DFT results

Crystal & Case & Method & Remark & Result \\
\hline
amorphous Na2Si2O5 & one H2O molecule, at one cell's bottleneck, in a ring of 4 Na, 2 Si and 6 O atoms, centred 1.45 Å from the nearest atom of the undisturbed glass, closest contact H to O 1.53 Å & r2SCAN+rVV10 & not checked against measurements; a learned potential made the glass; bonds of the glass change; for the intact gas, which may also react with the glass; a lower path may be missing & permeation energy barrier ΔE$_{perm}$ (top of the easiest pathway through the glass, with the free gas as zero) -0.33 eV; diffusion energy barrier ΔE$_{diff}$ (top of the easiest pathway through the glass, with the lowest-energy site as zero) 1.01 eV; ΔZPE (permeation barrier) 0.10 eV \\
the reaction Al(C2H5)2Cl* → Al(C2H5)Cl* + C2H5* on Al-terminated NiAl(100) & - & rev-vdW-DF2 & this method missed its lab check & activation energy from the adsorbed reactant 0.17 eV; transition-state level on the energy profile, with the gas-phase reactant as zero -1.92 eV \\
pristine Si$_{0.5}$Ge$_{0.5}$(100) with buckled dimers in a p(2×2) arrangement & surface Ge atom (bonded to 3 Si, and to Al of the adsorbate; 0.3 Å below the adsorbate-free surface's top heavy atom) beside reacted AlMe2(OiPr) (split into C4H10AlO (on Ge and Si) and CH3 (on Si)), coverage 0.82 per nm² & r2SCAN ΔSCF on r2SCAN+rVV10 geometries & its lab check passed, but had no case like this; one random arrangement of the alloy; a 3p hole stands in for the 3d one; other products may be lower & Ge 3d5/2 binding energy (referenced to the vacuum level of the adsorbate-free surface, calibrated to one measured line) 33.92 eV; Ge 3d5/2 core-level shift with respect to the substrate line 0.00 eV; initial-state contribution to the Ge 3d5/2 core-level shift relative to the substrate peak -0.03 eV; Ge 3d5/2 final-state shift vs. the substrate line 0.03 eV \\
amorphous In-Ga oxide (In:Ga = 1:2) & In atom (neighbours O at 2.08, 2.12, 2.12, 2.17 and 2.33 Å; nearest metal In at 3.18 Å; 2.23 Å from the defect) at an O vacancy with one H 3.7 Å away (charge 0; as H on metal; the missing O was bonded to 3 Ga; the metals nearest to the vacant site are Ga at 1.7 Å, In at 2.2 Å, In at 2.3 Å, In at 3.0 Å and Ga at 3.4 Å) & HSE06 on r2SCAN geometries & not checked against measurements; a learned potential made the glass; this method's Ga and In couplings were 30 to 70% too small in two measured radicals; the isotropic part lacks core polarization; this form is never the stable one in HSE06 & A$_{iso}$(¹¹⁵In) 391 MHz; principal hyperfine parameter A$_{ii}$ of ¹¹⁵In (smallest in magnitude) 369 MHz; principal ¹¹⁵In hyperfine coupling constant of intermediate magnitude 371 MHz; strongest principal hyperfine coupling to the indium-115 nucleus 435 MHz \\